crystal  symmetry  theory  frequency of the lowest Γ-point optical mode (negative values denote imaginary frequencies) [cm-1]
CdGa2GeO6  P-3m1  r2SCAN+D3(BJ)  43.03